Simulation summary

- gas-phase ion-pair formation e⁻ + CF3C≡CH → CF2CCH⁺ + F⁻ + e⁻, parent molecule: 3,3,3-trifluoropropyne: ωB97M-V//ωB97X-D3(BJ) (remark: not checked against measurements) thermochemical reaction threshold ΔE(0 K) 9.77 eV
- bare (111)-oriented iridium surface, surface Ir atom (bonded to 9 Ir, and to Hf of the adsorbate; level with the adsorbate-free surface's top heavy atom; one of 2 alike) beside the adsorbed product of the step HfCl4 → HfCl3* + Cl*, adsorption density 0.98 nm⁻²: r2SCAN on r2SCAN+rVV10 geometries (remark: the product may have lower forms) Bader atomic charge q(Ir) in the electronic ground state -0.24 e, Bader charge of Ir with the core hole (hole charge included) -0.37 e, highest minus lowest initial-state Ir 4f7/2 core-level shift (CLS) among like atoms 0.06 eV
- gaseous [ZnClBr]2: PBE0-D3(BJ) permanent electric dipole moment 0.01 D, HOMO level -8.38 eV, calculated HOMO–LUMO gap 6.44 eV, zero-point vibrational correction 12.9 kJ mol⁻¹, absolute entropy at 298 K (standard state) 433 J/(mol K), harmonic frequency of the strongest IR band 345 cm⁻¹
- gas-phase dissociative ionization e⁻ + i-C3F7 → C3F6 + F⁺ + 2 e⁻, parent molecule: heptafluoroisopropyl radical: r2SCAN-D4//ωB97X-D3(BJ) (remark: not checked against measurements) thermochemical reaction threshold ΔE(0 K) 20.56 eV
- TiO<sub>2</sub>:Sn (rutile, 4 Sn_Ti in 8 f.u.), single quasirandom supercell with Cm symmetry at zero stress, a ≤ b along the ideal rutile axes: r2SCAN+rVV10 (remark: not checked against measurements) a 4.675 Å, lattice parameter b 4.675 Å, c lattice parameter 3.079 Å, V/f.u. 33.64 Å³, max. cell-angle deviation from 90° 0.3 °
- phosphorus substituting for a single silicon atom 3.5 Å beneath the nickel-terminated (100) surface of delta-Ni<sub>2</sub>Si, b < a < c setting: BEEF-vdW on rescaled rev-vdW-DF2 geometries (remark: the same calculation in rev-vdW-DF2 missed its lab check on pure metals; the clean slab may be magnetic) reaction energy of P-for-Si substitution by PH<sub>3</sub> gas, with 3/2 H<sub>2</sub>(g) and solid Si as by-products 0.16 eV
- CH<sub>3</sub>C(N)CHO* → CH<sub>3</sub>C(N)CO* + H* on Cu(111): rev-vdW-DF2 (remark: this method missed its lab check) activation energy from the adsorbed reactant 1.02 eV
- Ti atom occupying an Nb site in amorphous NbN, site-averaged: r2SCAN meta-GGA (remark: not checked against measurements; a learned potential made the glass) substitution energy relative to bulk Ti and bulk Nb -1.03 eV